First-principles data

Calculations on C16H15BrN2OS2 (space group P-1) with r2SCAN+rVV10 yield an average Bader charge of C of 0.08 e, an average Bader charge of H of 0.09 e, an average Bader charge of O of -1.16 e, an average Bader charge of N of -0.81 e, an average Bader charge of S of 0.14 e and an average Bader charge of Br of -0.10 e.
With r2SCAN+rVV10, we obtain for RhIBr2 (space group C2/m) a hole effective mass mh* at 16° to the [10−1] axis of 1.2 m_0, a m*h,b of 1.7 m_0 and a hole effective mass mh* at 16° to the [101] axis of 2.2 m_0.
With DFT (r2SCAN), we obtain for InPd2Sr (space group Pmmn) (remark: metallic, and in good metals electrons carry most of the heat) a bulk-to-shear modulus ratio of 2.39, a longitudinal wave velocity of 3.33 km s⁻¹, a transverse sound velocity of 1.72 km s⁻¹, a mean sound speed of 1.93 km s⁻¹, a θD of 200 K and a κ_min of 0.46 W/m·K.
With DFT (r2SCAN), we obtain for Hf3Se (space group Cmcm) a number of electrons in occupied 5d states per Hf atom of 3.1, a centroid of the occupied Hf 5d PDOS (EF = 0) of -2.17 eV, a number of electrons in occupied 4p states per Se atom of 4.3 and a centroid of the occupied Se 4p PDOS (EF = 0) of -6.22 eV.
Calculations on Ni5BaSi2 (space group Immm) with DFT (r2SCAN) yield an average atomic basin volume of barium from Bader analysis of 22.9 Å³, an average atomic basin volume of nickel from Bader analysis of 14.3 Å³ and an average atomic basin volume of silicon from Bader analysis of 12.7 Å³.
Calculations on Ir3Ni3Zr2 (space group Pmmm) with DFT (r2SCAN) yield a ρλ product along the least favorable axis of 23.1 ×10⁻¹⁶ Ω m² and a current spin polarization of -12 %.
Calculations on CuBa2O3 (space group Immm) with DFT (r2SCAN) yield a size of the Cu NMR quadrupolar coupling CQ of 20.7 MHz and a highest nuclear quadrupole resonance frequency of copper of 10.4 MHz.
With r2SCAN+rVV10, we obtain for IrScCl6 (space group C2) a minimum Ir–Cl interatomic distance of 2.36 Å and a minimum Sc–Cl interatomic distance of 2.48 Å.